Mg$_{3}$Zn$_{5}$S$_{8}$ (P3m1, no. 156) | r2SCAN+D3(BJ) | theoretical max. energy gap near E$_{F}$: 2.878 eV | theoretical energy of the lowest unoccupied state relative to the highest occupied state: 2.878 eV
Cd$_{3}$Se$_{2}$Te(010) surface (Fdd2, no. 43), thickness t = 19.8 Å | GGA-PBEsol | E$_{surf}$: 0.29 J m⁻²
InGa4Al3As8 (Pm), Be substituting for Al (site 1 of 3), 1 in 6 | GGA-PBEsol | ΔE$_{sub}$: 0.94 eV
Sr$_{2}$ZrTiO$_{6}$ (C2/m, no. 12), $\mathrm{Ba_{Sr}}$ defect, 1 out of 6 | r2SCAN+D3(BJ) | ΔE$_{sub}$: 0.18 eV
W$_{4}$S$_{6}$TeSe (Pm, no. 6) | HSE06+D3(BJ) | theoretical band gap: 1.10 eV
α-Ga$_{2}$O$_{3}$ (R$\bar{3}$c, no. 167), $\mathrm{Au_{Ga}}$ defect, 1 out of 16 | MACE-MPA-0+D3(BJ) (machine-learned potential) | ΔE$_{sub}$: 6.67 eV
Na$_{2}$Sb$_{2}$Se$_{3}$S (Pm, no. 6) | GGA-PBEsol (remark: doubtful) | harmonic average of the effective mass of holes over crystal directions: 0.842 m_e
La$_{2}$YRhPd$_{2}$Sn$_{3}$(010) surface (Amm2, no. 38), thickness t = 19.6 Å | HSE | electron work function: 2.61 eV
WMo$_{2}$Co$_{2}$(110) surface (I4mm, no. 107), thickness t = 4.4 Å | GGA-PBEsol | electron work function: 4.91 eV
Hf$_{2}$Mn$_{3}$Ge (P6$_{3}$/mmc, no. 194) | r²SCAN (remark: doubtful: the cell is unstable against strain in DFT) | G$_{VRH}$: 85.64 GPa | Hill Young's modulus E$_{H}$: 158.8 GPa | C$_{11}$: 169.1 GPa | C$_{12}$: -0.51 GPa | C$_{13}$: -14.73 GPa | C$_{33}$: 141.2 GPa
Pt$_{4}$Ag(0001) surface (R$\bar{3}$m, no. 166), thickness t = 11.6 Å | r²SCAN | DOS within ~0.2 eV of E$_{F}$: 1.563 states/eV per atom
Sr$_{2}$ScBiO$_{6}$ (P2$_{1}$/c, no. 14) | HSE | cell volume per atom: 13.7 A^3/atom